the fragmentation pathway [MoFCl2]⁺ → MoCl2 + [F]⁺ (gas phase) was studied in ωB97M-V//ωB97X-D3(BJ) (remark: not checked against measurements), where its E_diss at 0 K equals 13.47 eV.
Within ωB97M-V//ωB97X-D3(BJ), the gas-phase dissociation Mo(NtBu)H⁻ → Mo(NtBu) + H⁻ (remark: not checked against measurements; a ground state's spin is unsure) is found to have an E_diss at 0 K of 3.15 eV.
the gas-phase dissociation AlMe3(OH2)⁻ → AlMe2(OH2)⁻ (as loosely held pieces) + CH3 was studied in ωB97M-V//ωB97X-D3(BJ) (remark: not checked against measurements; more diffuse functions might bind the anion more), where its E_diss at 0 K equals 3.01 eV.
Within ωB97M-V//ωB97X-D3(BJ), the gas-phase dissociation WO2F2⁻ → WO2F⁻ + F (remark: not checked against measurements) is found to have an E_diss at 0 K of 5.22 eV.
the gas-phase reaction B(GeH3)Cl2⁻ → B(GeH3)Cl + Cl⁻ was studied in ωB97M-V//ωB97X-D3(BJ) (remark: not checked against measurements), where its E_diss at 0 K equals 2.27 eV.
Within ωB97M-V//ωB97X-D3(BJ), the gas-phase reaction SiH2ClI⁻ → SiHClI + H⁻ (remark: not checked against measurements) is found to have an E_diss at 0 K of 3.79 eV.
Within ωB97M-V//ωB97X-D3(BJ), the gas-phase dissociation SnHBr3⁺ → SnHBr2⁺ + Br (remark: not checked against measurements) is found to have an E_diss at 0 K of 0.93 eV.
Within ωB97M-V//ωB97X-D3(BJ), the gas-phase dissociation Nb(vinyl)Cl4⁺ (rearranged) → Nb(vinyl)Cl3 + Cl⁺ (remark: not checked against measurements) is found to have an E_diss at 0 K of 7.61 eV.
the gas-phase dissociation InMe(NMe3)⁺ → In(NMe3)⁺ + CH3 was studied in ωB97M-V//ωB97X-D3(BJ) (remark: not checked against measurements), where its E_diss at 0 K equals 0.67 eV.
the fragmentation of gaseous SnHBr⁺ to SnBr⁺ and a neutral H atom was studied in ωB97M-V//ωB97X-D3(BJ) (remark: not checked against measurements), where its E_diss at 0 K equals 0.66 eV.
Within ωB97M-V//ωB97X-D3(BJ), bond cleavage in isolated Mo(C2H4)(CO)⁻ giving Mo(CO)⁻ + C2H4 (remark: not checked against measurements; a ground state's spin is unsure; spin-contaminated) is found to have an E_diss at 0 K of 1.35 eV.
the gas-phase dissociation YH(OMe)2⁻ → Y(OMe)2 + H⁻ was studied in ωB97M-V//ωB97X-D3(BJ) (remark: not checked against measurements), where its E_diss at 0 K equals 2.68 eV.